- ferberite (FeWO₄): MVS magnetic moment 0.67 μB/atom